Simulation summary

Task: estimate the r2SCAN meta-GGA result for hexagonal Mg3FeAl9Si5 in P-62m, #189 (remark: without LO-TO splitting).
Answer: highest Γ-point phonon frequency 392 cm-1